Computed values

We ran r2SCAN ΔSCF on r2SCAN+rVV10 geometries on a surface Hf atom (bonded to 6 O, and to N of the adsorbate; 1.7 Å below the adsorbate-free surface's top heavy atom; one of 2 alike) beside intact adsorbed Hf(NEtMe)4 on surface-hydroxylated m-HfO2(-111) (2.3 OH_t and 2.3 OH_br per nm²) (adsorption density 0.76 nm⁻²) (remark: its lab check passed, but had no case like this; its calibration, in a metal, may not carry over; less sure for a transition metal in a compound) and found that its core-level Hf 4f7/2 binding energy (from the vacuum level of the adsorbate-free surface, calibrated to one measured line) is 21.27 eV.